Computed values

Pb₂Cd₂SeS₃ (No. 5) was studied in HSE06, where its mean distance between the lead site and the 4 closest atoms equals 2.943 Å.
Within PBEsol, SnNiPd₂ (No. 225) (remark: doubtful: the cell is unstable against strain in DFT) is found to have a C11 of 167.4 GPa, a C12 of 185.9 GPa and a C44 of 93.42 GPa.
Within DSH+SOC, Ag₄NaBr₅ (No. 139) is found to have a calculated minimum direct energy gap of 4.547 eV.
Within HISS, WHf₃N₄ (No. 65) is found to have a calculated band gap E_g of 0.00 eV.